{"formula": "amorphous InGaZnO4 (cooled at 3 K/ps)", "case": "H atom (neighbours Zn at 1.64 Å (which has 3 O), In at 2.17 Å (5 O); nearest O at 2.58 and 2.75 Å) at an O vacancy holding one H (charge 0; as H on metal; the missing O was bonded to 2 In, 1 Ga and 1 Zn; nearest metals Zn at 1.9 Å, Ga at 1.9 Å, In at 2.0 Å, In at 2.4 Å and Zn at 3.2 Å)", "xc": "LAK on r²SCAN geometries", "remark": "a learned potential made the glass; it may ionize in a larger cell; this form is never the stable one in HSE06", "s-orbital spin population in the atom's PAW sphere [electrons]": 0.047}